{"formula": "Y2SiO4(CO3)", "sg": "P-1", "xc": "r²SCAN + SOC", "valence spin splitting [meV]": 0.00, "valence spin splitting coefficient α [eV Å]": 0.00, "conduction spin splitting [meV]": 0.00, "conduction spin splitting coefficient α [eV Å]": 0.00}
{"formula": "C14H30N4O10", "sg": "P-1", "xc": "r²SCAN + SOC", "valence spin splitting [meV]": 0.00, "valence spin splitting coefficient α [eV Å]": 0.00, "conduction spin splitting [meV]": 0.00, "conduction spin splitting coefficient α [eV Å]": 0.00}
{"formula": "AuAsO4", "sg": "C2/c", "xc": "r²SCAN + SOC", "valence spin splitting [meV]": 0.00, "valence spin splitting coefficient α [eV Å]": 0.00, "conduction spin splitting [meV]": 0.00, "conduction spin splitting coefficient α [eV Å]": 0.00}
{"formula": "Pb2MgO5", "sg": "Cmcm", "xc": "r²SCAN + SOC", "valence spin splitting [meV]": 0.00, "valence spin splitting coefficient α [eV Å]": 0.00, "conduction spin splitting [meV]": 0.00, "conduction spin splitting coefficient α [eV Å]": 0.00}
{"formula": "NaBeScTe3", "sg": "Cmcm", "xc": "r²SCAN + SOC", "valence spin splitting [meV]": 0.00, "valence spin splitting coefficient α [eV Å]": 0.00, "conduction spin splitting [meV]": 0.00, "conduction spin splitting coefficient α [eV Å]": 0.00}
{"formula": "C21H15NO3", "sg": "P-1", "xc": "r²SCAN + SOC", "valence spin splitting [meV]": 0.00, "valence spin splitting coefficient α [eV Å]": 0.00, "conduction spin splitting [meV]": 0.00, "conduction spin splitting coefficient α [eV Å]": 0.00}
{"formula": "silver dithionate", "sg": "P21/c", "xc": "r²SCAN + SOC", "valence spin splitting [meV]": 0.00, "valence spin splitting coefficient α [eV Å]": 0.00, "conduction spin splitting [meV]": 0.00, "conduction spin splitting coefficient α [eV Å]": 0.00}
{"formula": "C17H14FIO2S", "sg": "P-1", "xc": "r²SCAN + SOC", "valence spin splitting [meV]": 0.00, "valence spin splitting coefficient α [eV Å]": 0.00, "conduction spin splitting [meV]": 0.00, "conduction spin splitting coefficient α [eV Å]": 0.00}
{"formula": "zirconyl sulfate", "sg": "C2/c", "xc": "r²SCAN + SOC", "valence spin splitting [meV]": 0.00, "valence spin splitting coefficient α [eV Å]": 0.00, "conduction spin splitting [meV]": 0.00, "conduction spin splitting coefficient α [eV Å]": 0.00}
{"formula": "SrB2S4", "sg": "Cc", "xc": "r²SCAN + SOC", "valence spin splitting [meV]": 0.00, "conduction spin splitting [meV]": 2}
{"formula": "GeSbSe", "sg": "C2/m", "xc": "r²SCAN + SOC", "valence spin splitting [meV]": 0.00, "valence spin splitting coefficient α [eV Å]": 0.00, "conduction spin splitting [meV]": 0.00, "conduction spin splitting coefficient α [eV Å]": 0.00}
{"formula": "RhSbBr6", "sg": "C2", "xc": "r²SCAN + SOC", "valence spin splitting [meV]": 15, "valence spin splitting coefficient α [eV Å]": 0.17, "conduction spin splitting [meV]": 8, "conduction spin splitting coefficient α [eV Å]": 0.09}
{"formula": "RbTh2(PO4)3", "sg": "C2/c", "xc": "r²SCAN + SOC", "valence spin splitting [meV]": 0.00, "valence spin splitting coefficient α [eV Å]": 0.00, "conduction spin splitting [meV]": 0.00, "conduction spin splitting coefficient α [eV Å]": 0.00}
{"formula": "Cs2Al(NO3)5", "sg": "P3121", "xc": "r²SCAN + SOC", "valence spin splitting [meV]": 1, "conduction spin splitting [meV]": 0.00}
{"formula": "C11H12N2O", "sg": "P21", "xc": "r²SCAN + SOC", "valence spin splitting [meV]": 0.00, "conduction spin splitting [meV]": 0.00}
{"formula": "AcCuZnP2", "sg": "P3m1", "xc": "r²SCAN + SOC", "valence spin splitting [meV]": 1, "valence spin splitting coefficient α [eV Å]": 0.08, "conduction spin splitting [meV]": 0.00, "conduction spin splitting coefficient α [eV Å]": 0.05}
{"formula": "Sr2MgZrS5", "sg": "Cmc21", "xc": "r²SCAN + SOC", "valence spin splitting [meV]": 0.00, "valence spin splitting coefficient α [eV Å]": 0.06, "conduction spin splitting [meV]": 0.00}
{"formula": "SeOCl2", "sg": "P21/c", "xc": "r²SCAN + SOC", "valence spin splitting [meV]": 0.00, "valence spin splitting coefficient α [eV Å]": 0.00, "conduction spin splitting [meV]": 0.00, "conduction spin splitting coefficient α [eV Å]": 0.00}
{"formula": "hexagonal Li2O2", "sg": "P63/mmc", "xc": "r²SCAN + SOC", "valence spin splitting [meV]": 0.00, "valence spin splitting coefficient α [eV Å]": 0.00, "conduction spin splitting [meV]": 0.00, "conduction spin splitting coefficient α [eV Å]": 0.00}
{"formula": "orthorhombic iodine", "xc": "r²SCAN + SOC", "valence spin splitting [meV]": 0.00, "valence spin splitting coefficient α [eV Å]": 0.00, "conduction spin splitting [meV]": 0.00, "conduction spin splitting coefficient α [eV Å]": 0.00}
{"formula": "monoclinic Ba2BiTaO6", "xc": "r²SCAN + SOC", "valence spin splitting [meV]": 0.00, "valence spin splitting coefficient α [eV Å]": 0.00, "conduction spin splitting [meV]": 0.00, "conduction spin splitting coefficient α [eV Å]": 0.00}
{"formula": "Li3Y2AcS6", "sg": "C2/m", "xc": "r²SCAN + SOC", "valence spin splitting [meV]": 0.00, "valence spin splitting coefficient α [eV Å]": 0.00, "conduction spin splitting [meV]": 0.00, "conduction spin splitting coefficient α [eV Å]": 0.00}
{"formula": "Ag3In(AsO4)2", "sg": "C2/m", "xc": "r²SCAN + SOC", "valence spin splitting [meV]": 0.00, "valence spin splitting coefficient α [eV Å]": 0.00, "conduction spin splitting [meV]": 0.00, "conduction spin splitting coefficient α [eV Å]": 0.00}
{"formula": "PbIn2F4", "sg": "I4/mmm", "xc": "r²SCAN + SOC", "valence spin splitting [meV]": 0.00, "valence spin splitting coefficient α [eV Å]": 0.00, "conduction spin splitting [meV]": 0.00, "conduction spin splitting coefficient α [eV Å]": 0.00}
{"formula": "BaSrTiO4", "sg": "I4mm", "xc": "r²SCAN + SOC", "valence spin splitting [meV]": 48, "conduction spin splitting [meV]": 0.00}
{"formula": "BiAsN", "sg": "C2/m", "xc": "r²SCAN + SOC", "valence spin splitting [meV]": 0.00, "valence spin splitting coefficient α [eV Å]": 0.00, "conduction spin splitting [meV]": 0.00, "conduction spin splitting coefficient α [eV Å]": 0.00}
{"formula": "Cs4CuAgAs2", "sg": "C2/m", "xc": "r²SCAN + SOC", "valence spin splitting [meV]": 0.00, "valence spin splitting coefficient α [eV Å]": 0.00, "conduction spin splitting [meV]": 0.00, "conduction spin splitting coefficient α [eV Å]": 0.00}
{"formula": "Tl2CaPbO6", "sg": "R3", "xc": "r²SCAN + SOC", "valence spin splitting [meV]": 14, "valence spin splitting coefficient α [eV Å]": 0.06, "conduction spin splitting [meV]": 0.00, "conduction spin splitting coefficient α [eV Å]": 0.15}
{"formula": "CsLaSiO4", "sg": "P21/m", "xc": "r²SCAN + SOC", "valence spin splitting [meV]": 0.00, "valence spin splitting coefficient α [eV Å]": 0.00, "conduction spin splitting [meV]": 0.00, "conduction spin splitting coefficient α [eV Å]": 0.00}
{"formula": "LiCuP2O6", "sg": "C2/c", "xc": "r²SCAN + SOC", "valence spin splitting [meV]": 0.00, "valence spin splitting coefficient α [eV Å]": 0.00, "conduction spin splitting [meV]": 0.00, "conduction spin splitting coefficient α [eV Å]": 0.00}
{"formula": "C4H3CuI2N2", "sg": "P212121", "xc": "r²SCAN + SOC", "valence spin splitting [meV]": 4, "conduction spin splitting [meV]": 3, "conduction spin splitting coefficient α [eV Å]": 0.07}
{"formula": "AcInO2Se", "sg": "P21/m", "xc": "r²SCAN + SOC", "valence spin splitting [meV]": 0.00, "valence spin splitting coefficient α [eV Å]": 0.00, "conduction spin splitting [meV]": 0.00, "conduction spin splitting coefficient α [eV Å]": 0.00}